First-principles data

Within DD-r2SCAN, an Al–Au defect pair (AlSi–AuSi) in silicon (total spin moment of 2 μB in the 0 charge state and 1 μB in the -1 charge state) (remark: the spin is unsure) is found to have a generalized coordinate change ΔQ, charge states 0/-1 of 2.22 amu^½ Å and a largest shift in atomic position between the relaxed 0 and -1 charge states of 0.12 Å. Interstitial Ta (Taᵢ) in baddeleyite-type hafnium oxide (total spin moment of 1 μB in the 0 charge state and 0 μB in the -1 charge state) was studied in r2SCAN, where its generalized coordinate change ΔQ, charge states 0/-1 equals 1.99 amu^½ Å and its largest shift in atomic position between the relaxed 0 and -1 charge states equals 0.09 Å.